DFT results

When the gas-phase dissociative ionization e⁻ + Te(OH)(OiPr) → Te(OH) + OiPr⁺ (rearranged) + 2 e⁻ is calculated with PBE0-D3(BJ)//ωB97X-D3(BJ) (remark: not checked against measurements), the thermodynamic energy threshold E_thr at 0 K is 7.97 eV.
When the gas-phase ion-pair formation e⁻ + BH2(PH3) → BH(PH3)⁺ + H⁻ + e⁻ is calculated with ωB97M-V//ωB97X-D3(BJ) (remark: not checked against measurements), the thermodynamic energy threshold E_thr at 0 K is 10.45 eV.
We ran ωB97M-V//ωB97X-D3(BJ) on the gas-phase dissociative ionization e⁻ + Zn(NEtMe) → Zn + NEtMe⁺ (rearranged) + 2 e⁻ (remark: not checked against measurements) and found that its thermodynamic energy threshold E_thr at 0 K is 5.53 eV.
We ran PBE0-D3(BJ)//ωB97X-D3(BJ) on the gas-phase dissociative ionization e⁻ + InF3(NCMe) → InF2(NCMe) + F⁺ + 2 e⁻ (NCMe: acetonitrile) (remark: not checked against measurements) and found that its thermodynamic energy threshold E_thr at 0 K is 22.05 eV.
We ran ωB97M-V//ωB97X-D3(BJ) on the gas-phase ion-pair formation e⁻ + SiH(vinyl) → Si(vinyl)⁺ + H⁻ + e⁻ (remark: not checked against measurements) and found that its thermodynamic energy threshold E_thr at 0 K is 9.06 eV.
We ran B2GP-PLYP-D3(BJ)//ωB97X-D3(BJ) on the gas-phase dissociative ionization e⁻ + AlMe2(OH) → AlMe(OH)⁺ + CH3 + 2 e⁻ (remark: not checked against measurements) and found that its thermodynamic energy threshold E_thr at 0 K is 10.00 eV.
When the reaction MgI(NH2)(g) + e⁻ → Mg(NH2)⁺(g) + I⁻(g) + e⁻ is calculated with B2GP-PLYP-D3(BJ)//ωB97X-D3(BJ) (remark: not checked against measurements), the thermodynamic energy threshold E_thr at 0 K is 7.70 eV.
We ran CCSD(T)//ωB97X-D3(BJ) on the gas-phase dissociative electron attachment e⁻ + SiMe2Et → SiMe2⁻ + C2H5 (remark: not checked against measurements) and found that its thermodynamic energy threshold E_thr at 0 K is 2.04 eV.
When the gas-phase dissociative ionization e⁻ + Mg(NH2)(NEt2) → Mg(NEt2) + NH2⁺ + 2 e⁻ is calculated with B2GP-PLYP-D3(BJ)//ωB97X-D3(BJ) (remark: not checked against measurements), the thermodynamic energy threshold E_thr at 0 K is 14.68 eV.
We ran ωB97M-V//ωB97X-D3(BJ) on the gas-phase DEA pathway from TiCl(NH2) to the fragment anion NH2⁻ and its neutral counterpart TiCl (remark: not checked against measurements) and found that its thermodynamic energy threshold E_thr at 0 K is 3.36 eV.
When the gas-phase dissociative ionization e⁻ + MoEt → Mo⁺ + C2H5 + 2 e⁻ is calculated with ωB97M-V//ωB97X-D3(BJ) (remark: not checked against measurements), the thermodynamic energy threshold E_thr at 0 K is 8.74 eV.
When the gas-phase ion-pair formation e⁻ + BMe3(NH3) → BMe2(NH3)⁺ + CH3⁻ + e⁻ is calculated with ωB97M-V//ωB97X-D3(BJ) (remark: not checked against measurements), the thermodynamic energy threshold E_thr at 0 K is 8.60 eV.